Computed values

Formula  Symmetry  Theory  Result
triclinic K2Np3O8(TeO3)2  P-1  r²SCAN+U  K 3p orbital occupancy per atom 6.0; centroid of the occupied K 3p PDOS (E_VBM = 0) -11.43 eV; Np 6d orbital occupancy per atom 1.6; centroid of the occupied Np 6d PDOS (E_VBM = 0) -3.44 eV; Np 5f orbital occupancy per atom 3.6; centroid of the occupied Np 5f PDOS (E_VBM = 0) -1.54 eV
triclinic C8H9NO  P-1  r²SCAN+rVV10  N 2p orbital occupancy per atom 3.6; centroid of the occupied N 2p PDOS (E_VBM = 0) -5.99 eV
triclinic VRh8Pt2  P-1  r²SCAN  V 3d orbital occupancy per atom 3.7; vanadium 3d band centre (filled states only, Fermi level at zero) -2.31 eV; Rh 4d orbital occupancy per atom 8.2; rhodium 4d band centre (filled states only, Fermi level at zero) -3.03 eV; Pt 5d orbital occupancy per atom 8.8; platinum 5d band centre (filled states only, Fermi level at zero) -4.14 eV
Ba6IrP2I3  C2/m  r²SCAN+rVV10  Ba 5p orbital occupancy per atom 6.0; centroid of the occupied Ba 5p PDOS (E_VBM = 0) -12.64 eV; Ir 5d orbital occupancy per atom 9.0; centroid of the occupied Ir 5d PDOS (E_VBM = 0) -0.59 eV; P 3p orbital occupancy per atom 5.0; centroid of the occupied P 3p PDOS (E_VBM = 0) -0.29 eV